Calculated properties

We ran r²SCAN+rVV10 on the reaction Zn(CH3)2(g) → ZnCH3* + CH3* (dissociative adsorption; ZnCH3 goes to the As atom and CH3 to the Al atom) at two bonded surface atoms (bare Al and bare As) on bare AlAs(110) surface (periodic surface cell, 1.36 nm²) and found that its product-state bond length of the newly formed Zn–As bond is 2.33 Å and its product-state bond length of the newly formed C–Al bond is 1.96 Å.